| Crystal | System | Theory | Remark | Result |
|---|---|---|---|---|
| As$_{2}$Se$_{3}$ glass | reaction Se-Se + HCl → Se-Cl + H-Se of one molecule with one Se-Se bond, at one 2.35 Å bond picked for a low transition state and for a low product, with the attacked Se bonded to 1 Se and 1 As, and the leaving Se to 1 Se and 1 As at an angle of 92° to the bond, with the molecule beside it, before it reacts | r2SCAN+rVV10 | a learned potential made the glass | Bader charge of the attacked Se -0.17 e; Bader charge of the leaving Se -0.20 e; Bader charge of the molecule's Cl -0.41 e; Bader charge of the transferred H 0.31 e |
| GeSe$_{2}$ glass | reaction Se-Se + HBr → Se-Br + H-Se of one molecule with one Se-Se bond, at one 2.34 Å bond picked as typical, with the attacked Se bonded to 1 Se and 1 Ge, and the leaving Se to 1 Se and 1 Ge at an angle of 102° to the bond, with the molecule beside it, before it reacts | r2SCAN+rVV10 | a learned potential made the glass | Bader charge of the attacked Se -0.24 e; Bader charge of the leaving Se -0.20 e; Bader charge of the molecule's Br -0.29 e; Bader charge of the transferred H 0.19 e |